Calculated properties

1. NaSn₅ (space group P4̄2₁m, No. 113), substitutional Cd on the Na site, 1 out of 4: r²SCAN (remark: doubtful: the k-mesh, or the interpolation on it, may be too coarse) a-axis length 6.339 Å, lattice constant c 9.004 Å
2. MoAl₅ (space group P6₃22, No. 182), substitutional Cd on the Al site (site 2 of 3), 1 out of 30: GGA-PBEsol substitutional energy 1.3 eV
3. tetragonal tin monophosphide, (1 1 0) face, film thickness 13.5 Å: DFT-LDA (remark: doubtful) density of states N(E) averaged over approximately E_F ± 0.2 eV 0.420 states/eV per atom
4. LaAgAl₃ (space group I4mm, No. 107), (1 0 0) face, film thickness 10.9 Å: DFT-LDA calculated VBM–CBM gap 0.0 eV